Computed values

optB88-vdW predicts that trigonal ZrSSe (P3m1, No. 156) has an elastic constant C33 of 39.90 GPa and an elastic constant C44 of 10.41 GPa.